rev-vdW-DF2 gives solid Sr(C5Me5)2(C4H10O) (C4H10O has SMILES CCOCC) (molecular crystal, space group P212121, 4 formula units per primitive cell, an ordered model of a disordered crystal) an average Sr–O bond length of 2.558 Å, an average Sr–C bond length of 2.814 Å, a shortest intermolecular carbon–hydrogen contact distance of 2.40 Å, a shortest H···H contact between neighboring molecules of 2.09 Å and a shortest C···C contact between neighboring molecules of 3.42 Å.